Computed values

Q: What does BLYP give for Co3Cr (R-3m) (remark: doubtful: it includes the strain energy of another functional's geometry)?
A: The E_f is 0.14 eV atom⁻¹.